Calculated properties

| crystal | space group | system | theory | remark | result | experimental value |
|---|---|---|---|---|---|---|
| Mg2Ag2AsP | P4mm | 3:3 superlattice | DFT-PBEsol | - | average volume per atom 18 Å³ per atom | - |
| BaSrAg4Al2 | C2/m | 2 + 2 superlattice | PET-OMat-S (machine-learned potential) | - | average volume per atom 26 Å³ per atom | - |
| CaYSeS | P4/mmm | 1:1 superlattice | DFT-r2SCAN | - | volumetric mass density 4.298 g cm⁻³; avg. NN distance r_NN 2.846 angstrom; cell length a 4.025 angstrom; lattice parameter c 5.723 angstrom; mean interatomic distance between selenium and its 6 nearest neighbouring atoms 2.851 angstrom; mean interatomic distance between sulfur and its 6 nearest neighbouring atoms 2.851 angstrom | - |
| Sr2MgZnP2F2 | P-4m2 | 1:1 superlattice | DFT-PBEsol | - | theoretical E_gap 1.6 eV | - |
| HfTiS4 | P-3m1 | 4:4 superlattice | r²SCAN+D3(BJ) | doubtful | reciprocal of the direction-averaged inverse hole effective mass 2.552 m_e | - |
| YbNi2As2 | I4/mmm | - | PET-OMat-S (machine-learned potential) | - | incompressibility 117 GPa | - |
| Nb2CoIrSi2 | P-4m2 | 2:2 superlattice | DFT-HSE06 | - | average volume per atom 16 Å³ per atom | - |
| Ca2MoWO8 | I-4 | 1:1 superlattice | DFT-HSE06 | - | formation energy from the elements -2.6 eV per atom | - |
| In2As2TeSSe4 | P3m1 | 1:1 superlattice | M08-HX | - | theoretical E_gap 2.7 eV | - |
| LaPdGa2Ge | Imm2 | - | SevenNet-0 (machine-learned potential) | - | maximum zone-centre vibrational frequency of the computational cell 206.4 cm⁻¹ | - |
| CsHTe | P21/m | - | DFT (LDA) | - | theoretical E_gap 2.2 eV | - |
| zincblende SiSn | - | - | DFT-r2SCAN | - | theoretical E_gap 0.8 eV | - |
| Zr3Ti3CN2 | P31m | 1:1 superlattice | WC | doubtful | magnetic moment per atom 0.1 μB per atom | - |
| ZrPtCuIn | P42/mmc | - | DFT-r2SCAN | - | N(E) within ~0.4 eV of E_F 0.399 states/eV per atom | - |
| indium(III) nitride | F-43m | - | DFT-HSE06 | - | theoretical E_gap 0.5 eV | band gap = 0.61 eV (zincblende, direct) |
| WPt2Pd2 | C2/m | - | MACE-MPA-0 (machine-learned potential) | - | average volume per atom 15 Å³ per atom | - |